Computed values

We ran rev-vdW-DF2 on the reaction SiH3CH3* → CH3* + SiH3* on Si-terminated IrSi(011) (axes b < a < c) precovered with 5.1 F per nm² (1.57 nm² cell) (remark: the barrier may be too high, as the path starts above the reactants' lowest state; the surface itself rearranges; the layer rearranges into a higher form than its reference, and a lower one may exist) and found that its C-Si bond length in the transition state (breaking bond) is 2.75 Å, its magnitude of the TS imaginary frequency with the slab atoms held fixed is 97 cm^-1, its net Bader charge of the adsorbate at the transition state is 0.33 e and its zero-point energy correction to the forward activation energy is -0.06 eV.